First-principles data

Ba2YAuO6 (space group Fm-3m, No. 225); r2SCAN; hole effective mass in the heaviest direction: 4.69 mₑ; splitting between the top two valence bands at the VBM: 0.00 eV; minimum energy separation to the next conduction band for states near the CBM: 0.00 eV; minimum energy spacing between the highest and second-highest valence bands near the band edge: 0.00 eV
ringwoodite (magnesium orthosilicate); HSE06; computed VBM–CBM gap: 6.99 eV [experiment: Mg2SiO4 (forsterite, Pnma): band gap = 8.7 eV (300 K, normal-incidence specular reflectance)]
RbBi2F7 (space group Cmmm); r2SCAN; volumetric mass density: 5.54 g/cm³; cohesive energy (E_coh): 3.83 eV per atom
Zr5CSb3 (space group P63/mcm, No. 193); a learned potential, at 300 K with vibrations, on a structure that the potential relaxed and DFT didn't; volume at 300 K from a machine-learned potential including vibrational effects: 19.60 Å³ per atom
Y5Pt4 (space group Pnma, No. 62); r2SCAN; magnetic moment per atom: 0.00 μ_B/atom
CdSb2O6 (space group P-31m); PBE; magnetic moment per atom: 0.00 μ_B/atom
Ba2SnSb2 (space group Immm); r2SCAN+rVV10; volume per atom: 35.7 Å³ per atom
antimony phosphate (space group P21/m, No. 11); HSE06; ε(0): 13.3